DFT results

## KPd₂P₂ (I4/mmm)
PET-MAD-S 1.6 (machine-learned potential) results
bulk modulus: 31 GPa

## Zr₂WNi (P4/mmm)
PBEsol results
bulk modulus: 158 GPa

## BaMg₂S₃ (P3̄m1)
PET-MAD-S 1.6 (machine-learned potential) results
bulk modulus: 63 GPa

## Hf₂Au₃Li (P4mm)
PBEsol results
bulk modulus: 135 GPa